First-principles data

Task: estimate the r²SCAN result for a selenium-for-oxygen substitution in Ra2LuMoO6 (I4/mmm, No. 139) (1 in 18).
Answer: average DOS within approximately ±0.4 eV of the Fermi level 0.432 states/eV per atom

Task: estimate the PET-MAD-S 1.6+D3(BJ) (machine-learned potential) result for Cd2Zn3SeSTe3 (Cm, No. 8).
Answer: G_H 19.69 GPa, E_VRH 52.24 GPa, highest Γ-point phonon frequency of the simulation cell 303.3 cm^-1, mixing energy relative to Cd2Zn3S2Te3 and Cd2Zn3Se2Te3 in the R3m structure -0.356 meV/atom, Poisson's ratio (Voigt–Reuss–Hill average) 0.326 and longitudinal sound velocity v_l (polycrystalline) 3.711 km/s

Task: estimate the HSE result for the (110) face of KNa2Sb (Fm-3m, No. 225) (8.2 Å film) (remark: doubtful: it includes the strain energy of another functional's geometry).
Answer: surface formation energy 0.41 J/m^2

Q: What does r2SCAN+rVV10 give for neutral antisite sulfur on the tellurium sublattice (site 2 of 3) in WMo3S2Te6 (Pmm2, No. 25) (24-atom cell)?
A: The mean radial displacement of the defect's first coordination shell (positive outward) is -0.088 Å and the largest displacement of a host atom is 0.096 Å.

Q: What does EAM (force field) give for NiCu3Al6 (P3m1)?
A: The c44 is 17.08 GPa, the Poisson's ratio (Voigt–Reuss–Hill average) is 0.454, the longitudinal sound velocity v_l (polycrystalline) is 4.822 km/s, the polycrystalline transverse sound velocity is 1.405 km/s and the Debye temperature (elastic) is 189.6 K.

Task: estimate the r2SCAN+D3(BJ) result for Ag2Au2AsP3O8 (Pm, No. 6).
Answer: mixing energy relative to AgAuP2O4 and AgAuAs2O4 in the Pm structure 15.92 meV/atom

Task: estimate the AM05 result for MgIn2Te4 (Ama2, No. 40) (remark: doubtful: it includes the strain energy of another functional's geometry).
Answer: formation energy from the elements -0.43 eV atom⁻¹

Task: estimate the r²SCAN result for Te substituting for Se (next to 1 Ca and 5 La) in CaLa4Se5 (I4/m) (1 in 15).
Answer: substitution energy 1.03 eV

Task: estimate the HSEsol result for a neutral vacancy on the sulfur sublattice (3-fold site) in CuSbS2 (P-1, No. 2) (32-atom cell).
Answer: calculated maximum gap around the Fermi energy 1.365 eV and calculated energy of the lowest unoccupied state relative to the highest occupied state 1.365 eV
In the lab, undoped CuSbS2 (Pnma) shows a band gap of 1.5 eV (approximate).

Q: What does vdW-DF2 give for a sulfur-for-oxygen substitution in Sc3GaO (Pm-3m, No. 221) (1 in 7)?
A: The average DOS within approximately ±0.4 eV of the Fermi level is 0.689 states/eV per atom.

Task: estimate the r²SCAN result for CsNa2Bi (Fm-3m, No. 225).
Answer: atomic volume 34.4 Å³ per atom

Q: What does HSE give for the (100) surface of YScGa (P4/nmm) (10.6 Å film)?
A: The calculated band gap is 0.00 eV.

Task: estimate the GGA-PBEsol result for the (10-10) face of ZrPtSi (P63mc, No. 186) (14.6 Å film).
Answer: calculated band gap 0.00 eV

Q: What does r²SCAN give for the (11-20) face of LaYSeS (R3m, No. 160) (8.0 Å film)?
A: The surface formation energy is 1.06 J/m^2.

Q: What does r²SCAN give for the (110) face of Zr2TaFe (P4mm, No. 99) (10.9 Å film)?
A: The nearest-neighbor distance averaged over all atoms is 2.688 Å, the slab thickness between the outermost nuclei is 8.888 Å and the minimum distance between any two atoms is 2.446 Å.

Task: estimate the GGA-PBEsol result for the (001) face of Ti5NbAl6 (Immm, No. 71) (17.8 Å film).
Answer: surface formation energy 1.79 J/m^2

Q: What does r²SCAN give for LiCd2GaS4 (I-42m)?
A: The formation energy from the elements is -1.01 eV atom⁻¹.

Q: What does AM05 give for a neutral vacancy on the arsenic sublattice (site 2 of 4) in InGa6As7 (I-4m2, No. 119) (28-atom cell, from the pure elements) (remark: doubtful: it includes the strain energy of another functional's geometry)?
A: The E_f is 2.92 eV.

Task: estimate the PET-OMat-S (machine-learned potential) result for Y2ZrIr3 (P63/mmc).
Answer: formation energy from the elements -0.86 eV atom⁻¹

Q: What does r²SCAN give for La substituting for Ba in BaMnAl3 (Pm-3m) (1 in 8)?
A: The substitution energy is -0.80 eV.

Q: What does HSE give for a niobium-for-arsenic substitution in Ge2As2Te5 (P-3m1, No. 164) (1 in 8) (remark: doubtful: it includes the strain energy of another functional's geometry)?
A: The substitution energy is -0.97 eV.

Task: estimate the HSE result for a beryllium-for-silicon substitution in TaSi2 (P3112, No. 151) (1 in 18).
Answer: average DOS within approximately ±0.4 eV of the Fermi level 0.225 states/eV per atom

Q: What does LDA give for the (010) surface of In5NP3As (Cm) (6.1 Å film)?
A: The VBM depth below vacuum is 5.25 eV.

Task: estimate the PET-OMAD-S (machine-learned potential) result for the (11-20) face of ScZrSnC (P-6m2, No. 187) (6.7 Å film).
Answer: surface formation energy 1.77 J/m^2

Q: What does rev-vdW-DF2 give for a neutral vacancy on the tellurium sublattice in Zr3SSe4Te (P3m1, No. 156) (36-atom cell, from the pure elements) (remark: doubtful: it includes the strain energy of another functional's geometry)?
A: The E_f is 2.98 eV.

Task: estimate the GGA-PBEsol result for Mg3Y3AgCuZn (P-6).
Answer: average DOS within approximately ±0.4 eV of the Fermi level 0.845 states/eV per atom

Q: What does rev-vdW-DF2 give for the (100) face of La2Cu2O5 (Pbam, No. 55) (10.8 Å film)?
A: The calculated band gap is 0.00 eV.

Q: What does GGA-PBEsol give for MoRuIrO6 (P3m1)?
A: The lowest Γ-point phonon frequency excluding acoustic modes (imaginary reported as negative) is 148.0 cm^-1.

Q: What does TM give for the (001) face of TiTa5W6 (Immm, No. 71) (20.3 Å film)?
A: The average DOS within approximately ±0.2 eV of the Fermi level is 0.975 states/eV per atom.

Task: estimate the r²SCAN result for neutral antisite indium on the lanthanum sublattice (14-fold site) in La9In3C2 (P-3m1, No. 164) (28-atom cell).
Answer: average DOS within approximately ±0.4 eV of the Fermi level 0.724 states/eV per atom

Q: What does r²SCAN give for the (11-20) surface of TiNbCAs (P-3m1) (8.1 Å film)?
A: The vacuum work function is 4.23 eV.

Q: What does MACE-MPA-0 (machine-learned potential) give for BaPdCuGa (R3m, No. 160)?
A: The bulk modulus B_0 is 44 GPa.